{"formula": "InGaAl2P4", "sg": "Cm", "case": "(010) surface, 9.9 Å film", "xc": "PET-MAD-S 1.6 (machine-learned potential)", "surface energy [J/m2]": 0.9}
{"formula": "FeNiS4", "sg": "P2/m, No. 10", "case": "(110) surface plane, 5.4 Å film", "xc": "DFT (LDA)", "remark": "doubtful", "surface energy [J/m2]": 0.6}
{"formula": "LuNbO4", "sg": "P2/c, No. 13", "case": "(001) surface plane, 10.4 Å film", "xc": "MACE-MPA-0 (machine-learned potential)", "surface energy [J/m2]": 0.9}
{"formula": "chalcopyrite CuGaSe2", "case": "(110) surface plane, 10.1 Å film", "xc": "DFT-PBE", "surface energy [J/m2]": 0.3}
{"formula": "ZnSe", "case": "(110) surface plane, 12.2 Å film", "measured": "surface energy 0.6 J/m² ((110) face, fracture energy, fracture experiments)", "xc": "DFT-r2SCAN", "remark": "doubtful: it includes the strain energy of another functional's geometry", "surface energy [J/m2]": 0.4}
{"formula": "TaNbRu2", "sg": "P4/mmm, No. 123", "case": "(110) surface plane, 4.3 Å film", "xc": "PET-MAD-S 1.6 (machine-learned potential)", "surface energy [J/m2]": 2.6}
{"formula": "TiAl", "sg": "P4/nmm", "case": "(100) surface, 7.0 Å film", "xc": "vdW-DF-cx", "remark": "doubtful: it includes the strain energy of another functional's geometry", "surface energy [J/m2]": 2.0}
{"formula": "TaSi2", "sg": "Fddd, No. 70", "case": "(001) surface plane, 13.0 Å film", "xc": "DFT-PBEsol", "remark": "doubtful: it includes the strain energy of another functional's geometry", "surface energy [J/m2]": 2.5}
{"formula": "orthorhombic ZnGeN2", "case": "(010) surface plane, 9.6 Å film", "xc": "PET-OMAD-S (machine-learned potential)", "surface energy [J/m2]": 1.8}
{"formula": "ZrV2N3", "sg": "P-3m1, No. 164", "case": "(10-10) surface plane, 10.4 Å film", "xc": "DFT-PBEsol", "surface energy [J/m2]": 2.1}
{"formula": "Ti2Co4AgAl", "sg": "Cmmm", "case": "(100) surface, 6.0 Å film", "xc": "DFT-PBEsol", "surface energy [J/m2]": 2.5}
{"formula": "CsBaI3", "sg": "Pnma, No. 62", "case": "(010) surface plane, 10.5 Å film", "xc": "DFT-r2SCAN", "surface energy [J/m2]": 0.2}
{"formula": "In4GaP5", "sg": "Imm2", "case": "(100) surface, 6.1 Å film", "xc": "PET-MAD-S 1.6 (machine-learned potential)", "surface energy [J/m2]": 0.8}
{"formula": "Al2AsBi", "sg": "P3m1, No. 156", "case": "(11-20) surface plane, 6.4 Å film", "xc": "PBE+D3", "remark": "doubtful: it includes the strain energy of another functional's geometry", "surface energy [J/m2]": 0.5}
{"formula": "TiGeSi", "sg": "Fdd2, No. 43", "case": "(010) surface plane, 6.5 Å film", "xc": "RPBE", "remark": "doubtful: it includes the strain energy of another functional's geometry", "surface energy [J/m2]": 1.5}
{"formula": "K2Te", "sg": "Fm-3m, No. 225", "case": "(111) surface plane, 4.8 Å film", "xc": "DFT-PBEsol", "remark": "doubtful: it includes the strain energy of another functional's geometry", "surface energy [J/m2]": 0.2}